Simulation summary

| formula | space group | case | method | remark | binding energy of the solute–vacancy pair (positive values mean binding) [eV] |
|---|---|---|---|---|---|
| Ni2Al3 | P-3m1 | In migration by the vacancy mechanism, on Al's site, paired with a vacancy of Al | optB86b-vdW on r2SCAN geometries | not checked against measurements; the host rearranges differently round the pair and the lone vacancy; in the lowest pair an atom of Ni has filled the Al vacancy and left its own site empty | 0.51 |
| molybdenum mononitride | Pnma | vacancy-assisted Be migration, on the Mo site, paired with a V_Mo, axes b < c < a | optB86b-vdW on r2SCAN geometries | not checked against measurements; the perfect host can distort, which makes this less sure; a structure wasn't relaxed in its final electronic state | 1.10 |
| hafnium carbide | Fm3̄m | vacancy-assisted Ta migration, on the Hf sublattice, in a pair with one Hf vacancy | PBEsol on r2SCAN geometries | not checked against measurements | 0.17 |
| titanium monosilicide | Pnma | vacancy-assisted Ge migration, on the Si site, paired with a V_Si, axes b < c < a | optB86b-vdW on r2SCAN geometries | not checked against measurements | 0.23 |
| tantalum carbide | Fm3̄m | vacancy-assisted Bi migration, on the C sublattice, in a pair with one C vacancy | DFT (r2SCAN) | not checked against measurements; may not be converged with the cell's size | 0.52 |
| tantalum nitride | P6̄2m | vacancy-assisted Fe migration, on the Ta sublattice, in a pair with one Ta vacancy | PBEsol on r2SCAN geometries | not checked against measurements; may not be converged with the cell's size | -0.23 |
| Pd2Si | P-62m | Ca migration by the vacancy mechanism, on Pd's site, paired with a vacancy of Pd | RPBE on r2SCAN geometries | not checked against measurements; the host rearranges differently round the pair and the lone vacancy | 0.31 |
| AlIr | Pm3̄m | vacancy-assisted Bi migration, on the Al sublattice, in a pair with one Al vacancy | RPBE on r2SCAN geometries | not checked against measurements | 0.57 |
| zirconium carbide | Fm3̄m | vacancy-assisted Pd migration, on the Zr sublattice, in a pair with one Zr vacancy | RPBE on r2SCAN geometries | not checked against measurements | 2.71 |
| IrSi | Pnma | Zn migration by the vacancy mechanism, on Si's site, paired with a vacancy of Si, axes b < a < c | optB86b-vdW on r2SCAN geometries | not checked against measurements | 0.19 |
| ZrN | Fm-3m | Os migration by the vacancy mechanism, on Zr's site, paired with a vacancy of Zr | RPBE on r2SCAN geometries | not checked against measurements; a structure wasn't relaxed in its final electronic state | 0.37 |
| AlCTi₂ | P6₃/mmc | vacancy-assisted Zn migration, on the Al sublattice, in a pair with one Al vacancy | RPBE on r2SCAN geometries | not checked against measurements | 0.07 |
| CNTi₂ | I4₁/amd | vacancy-assisted Pt migration, ordered compound, not a random alloy, X_Ti–V_Ti pair (X = migrating atom) | PBEsol on r2SCAN geometries | not checked against measurements | 0.49 |
| zirconium disilicide | Cmcm | vacancy-assisted In migration, substitutional on the Si site, bound to V_Si, lattice parameters c < a < b | PBEsol on r2SCAN geometries | not checked against measurements | -0.08 |
| nickel disilicide | Fm3̄m | vacancy-assisted Y migration, on the Ni sublattice, in a pair with one Ni vacancy | DFT (r2SCAN) | not checked against measurements; the host rearranges differently round the pair and the lone vacancy; in the lowest pair an atom of Si has filled the Ni vacancy and left its own site empty | 2.93 |
| ruthenium monosilicide | Pm3̄m | vacancy-assisted Co migration, on the Ru sublattice, in a pair with one Ru vacancy | RPBE on r2SCAN geometries | not checked against measurements | 0.19 |